First-principles data

*CH₃CH₂I → *CH₂CH₂I + *H on CH₂CHCH₂*-precovered Rh(111), 3.0 CH₂CHCH₂* nm⁻², 1.01 nm² cell | rev-vdW-DF2 (remark: this method missed its lab check on clean surfaces' barriers; the layer rearranges into a higher form than its reference, and a lower one may exist; an adsorbed state may be short-lived) | reverse activation barrier from the separately adsorbed products 0.72 eV
adsorbed H₂ reacting with adsorbed F to give adsorbed HF plus adsorbed H on the Al/Rh-terminated (110) surface of RhAl precovered with 9.9 F per nm², 1.01 nm² cell | RPBE//rev-vdW-DF2 (remark: the surface itself rearranges; the layer rearranges into a lower form than its reference; the layer has a lower arrangement that the search missed; the barrier may be too high, as the path starts above the reactants' lowest state; the search may have missed a lower arrangement of the layer; may include a further rebuilding of the surface; only an estimate, as no saddle converged) | reverse activation barrier from the separately adsorbed products 0.88 eV